[r2SCAN meta-GGA] Rh₅Ir [C2/m, #12]: resistivity times mean free path along worst axis = 4.26 ×10⁻¹⁶ Ω m²
[r2SCAN meta-GGA] MnCuAl₂ [P4/mmm, #123]: resistivity times mean free path along worst axis = 14.8 ×10⁻¹⁶ Ω m²
[r2SCAN meta-GGA] Ni2AgGa2 [P4/mbm]: resistivity times mean free path along worst axis = 16.1 ×10⁻¹⁶ Ω m²
[r2SCAN meta-GGA] Nb5As4 [I4/m]: resistivity times mean free path along worst axis = 43.0 ×10⁻¹⁶ Ω m²
[r2SCAN meta-GGA] Sr₂TiPt₄Ga₃ [P4̄m2, #115]: resistivity times mean free path along worst axis = 96.9 ×10⁻¹⁶ Ω m²
[r2SCAN meta-GGA] La₃Pd₄Pt₂Si₆ [P4mm, #99]: resistivity times mean free path along worst axis = 43.9 ×10⁻¹⁶ Ω m²
[r2SCAN meta-GGA] Sc₂MoNi₉ [P4/mmm, #123]: resistivity times mean free path along worst axis = 210 ×10⁻¹⁶ Ω m²
[r2SCAN meta-GGA] NbV₂Mn₃ [P4/mmm, #123]: resistivity times mean free path along worst axis = 112 ×10⁻¹⁶ Ω m²
[r2SCAN meta-GGA] Ag₃Ga₁₁ [Cm, #8]: resistivity times mean free path along worst axis = 36.7 ×10⁻¹⁶ Ω m²
[r2SCAN meta-GGA] Sc₈C₅ [C2/m, #12]: resistivity times mean free path along worst axis = 90.0 ×10⁻¹⁶ Ω m²
[r2SCAN meta-GGA] U₅Ge₄ [P6₃/mcm, #193]: resistivity times mean free path along worst axis = 57.2 ×10⁻¹⁶ Ω m², spin polarisation of current = -25 %
[r2SCAN meta-GGA] TiCu₅ [Cmmm, #65]: resistivity times mean free path along worst axis = 19.0 ×10⁻¹⁶ Ω m²
[r2SCAN+rVV10] CaLa₄Te₅ [I4/mmm, #139]: resistivity times mean free path along worst axis = 34.9 ×10⁻¹⁶ Ω m²
[r2SCAN meta-GGA] Ba₃Pd₂Zn₄ [C2/m, #12]: resistivity times mean free path along worst axis = 34.6 ×10⁻¹⁶ Ω m²
[r2SCAN+rVV10] Ca₃AuSn₃Bi₂ [P6̄2m, #189]: resistivity times mean free path along worst axis = 28.7 ×10⁻¹⁶ Ω m²
[r2SCAN meta-GGA] TiRhPt [P6₃/mmc, #194]: resistivity times mean free path along worst axis = 20.0 ×10⁻¹⁶ Ω m²
[r2SCAN meta-GGA] SrMgZn17 [R3m]: resistivity times mean free path along worst axis = 16.0 ×10⁻¹⁶ Ω m²
[r2SCAN meta-GGA] LaNi₂Si₂ [P4/nmm, #129]: resistivity times mean free path along worst axis = 25.4 ×10⁻¹⁶ Ω m²
[r2SCAN meta-GGA] Pd2Ge [I4/mmm]: resistivity times mean free path along worst axis = 16.0 ×10⁻¹⁶ Ω m²
[r2SCAN meta-GGA] TiRhSi [P2₁/m, #11]: resistivity times mean free path along worst axis = 54.9 ×10⁻¹⁶ Ω m²
[r2SCAN meta-GGA] Cr₄MnAl [P4/mmm, #123]: resistivity times mean free path along worst axis = 31.4 ×10⁻¹⁶ Ω m², spin polarisation of current = 80 %
[r2SCAN+U] Mn4O7F [P21]: resistivity times mean free path along worst axis = 545 ×10⁻¹⁶ Ω m², spin polarisation of current = 100 %
[r2SCAN meta-GGA] CaPt₂Zn₃ [P6/mmm, #191]: resistivity times mean free path along worst axis = 16.8 ×10⁻¹⁶ Ω m²
[r2SCAN meta-GGA] Ba₇In₁₀ [R3̄m, #166]: resistivity times mean free path along worst axis = 78.3 ×10⁻¹⁶ Ω m², spin polarisation of current = 21 %
[r2SCAN+rVV10] Ba₇BiSb₂O₂ [I4/mmm, #139]: resistivity times mean free path along worst axis = 115 ×10⁻¹⁶ Ω m²
[r2SCAN meta-GGA] YSc3Ir4 [P4/mmm]: resistivity times mean free path along worst axis = 27.5 ×10⁻¹⁶ Ω m²
[r2SCAN+rVV10] Ba₂CaPt₄Sb₃ [P4̄m2, #115]: resistivity times mean free path along worst axis = 46.9 ×10⁻¹⁶ Ω m²
[r2SCAN meta-GGA] Hf₂ZrTiN [P4/mmm, #123]: resistivity times mean free path along worst axis = 19.6 ×10⁻¹⁶ Ω m²
[r2SCAN meta-GGA] YSc₃C₂Te₂ [P3m1, #156]: resistivity times mean free path along worst axis = 159 ×10⁻¹⁶ Ω m²
[r2SCAN meta-GGA] Nb₂Cr₃Mn [R3̄m, #166]: resistivity times mean free path along worst axis = 14.3 ×10⁻¹⁶ Ω m², spin polarisation of current = -12 %
[r2SCAN meta-GGA] La₂FeZnN [P4/mmm, #123]: resistivity times mean free path along worst axis = 31.6 ×10⁻¹⁶ Ω m²
[r2SCAN meta-GGA] Hf3Rh4Zn [P4/mmm]: resistivity times mean free path along worst axis = 21.7 ×10⁻¹⁶ Ω m²